Simulation summary

At the r2SCAN+rVV10//rev-vdW-DF2 level, the reaction Mo(CH2CHCH2)(Cp)* → Mo(CH2CHCH2)* + (Cp)* on Mo(110) (remark: this method puts whole depositions too far uphill) shows a reaction energy (each species adsorbed separately) of -0.14 eV.

At the DFT-PBEsol level, Be-substituted polar orthorhombic ZrO2 with Be on 9.38% of cation sites and 4.69% of the O sites vacant to compensate it (stress-free, one quasi-random Zr29Be3O61 cell, single domain, axis 1 the long one and 3 along the polarization as counted from fluorite) (remark: not checked against measurements; a more distorted form of the stress-free polar phase is lower) shows an elastic constant C44 of 61 GPa, an elastic constant C55 of 63 GPa and an elastic constant C66 of 79 GPa.

At the PBE0-D3(BJ)/SMD//B3LYP-D4 with 12 explicit outer waters level, the aqueous half-reaction [MoO2Cl2(OH)(H2O)]⁻ + e⁻ ⇌ [MoO2Cl2(OH)]²⁻ + H2O (remark: the method's mean absolute error on like measurements is 0.19 V) shows a standard reduction potential vs SHE of 0.01 V.

At the DD-r2SCAN level, the (P_Si–P_C) defect complex in 4H-SiC (in its lowest form at each charge) (remark: not checked against measurements) shows a lowest principal value of the elastic dipole (positive if it expands the crystal) (charge 0) of 13.6 eV, a middle principal value of the elastic dipole (positive if it expands the crystal) (charge 0) of 14.8 eV and a highest principal value of the elastic dipole (positive if it expands the crystal) (charge 0) of 20.0 eV.

According to r2SCAN on r2SCAN+rVV10 geometries, a surface O atom (bonded to 2 Hf, and to Hf of the adsorbate; accepting an H bond from O; 0.7 Å below the adsorbate-free surface's top heavy atom) beside reacted HfCl4 (split into Cl3Hf (on Hf and O) and Cl (on Hf)) on hydroxyl-covered monoclinic HfO2(-111) with OH densities of 2.3 nm⁻² (terminal) and 2.3 nm⁻² (bridging) (coverage 0.76 per nm²) (remark: other products may be lower) has a Bader charge of O (ground state) of -1.30 e and a Bader charge of O (with the core hole, counting its charge) of -0.80 e.

According to RPBE + transition-state theory with r2SCAN vibrations, tetragonal Hf2Si in I4/mcm (stoichiometric crystal) (remark: the same calculation in r2SCAN missed its lab check on diffusion in compounds; a lower path may exist) has a Arrhenius activation energy at 300 °C of the net-transport (not tracer) diffusivity of whole formula units (in the basal plane) of 5.86 eV, a log10 of the net-transport (not tracer) diffusivity of whole formula units in cm²/s at 100 °C (in the basal plane) of -78.0, a log10 of the net-transport (not tracer) diffusivity of whole formula units in cm²/s at 300 °C (in the basal plane) of -50.4 and a log10 of the net-transport (not tracer) diffusivity of whole formula units in cm²/s at 400 °C (in the basal plane) of -42.7.

At the ωB97X-D3(BJ) level, the gas-phase abstraction MoH2Cp2 + OH → MoHCp2 + H2O shows a Hirshfeld charge on the Mo in the first product of 0.36 e, a O-H distance (new bond in the second product) of 0.96 Å, a O-H Mayer bond order (new bond in the second product) of 1.00 and a Hirshfeld charge on the O in the second product of -0.33 e.

At the transition-state theory on ωB97M-V//r2SCAN+rVV10 level, the reaction H* + H* → H2(g) (recombinative desorption) at two bonded surface atoms (Ga-H and As-H) on otherwise clean GaAs(110) (1.35 nm² cell) (remark: r2SCAN+rVV10 missed its lab check on barriers; a higher saddle may lie on the way) shows a log10 of the rate constant of crossing the barrier in s⁻¹ (400 °C) of 1.3, a log10 of the rate constant of crossing the barrier in s⁻¹ (550 °C) of 3.5 and a log10 of the rate constant of crossing the barrier in s⁻¹ (700 °C) of 5.0.